* reaction Al(EtCp)(CH3)* → Al(EtCp)* + CH3* on Al/Ir-terminated IrAl(110): optB88-vdW//rev-vdW-DF2 (remark: this method puts whole depositions too far uphill) ΔE_rxn (species adsorbed separately) 0.21 eV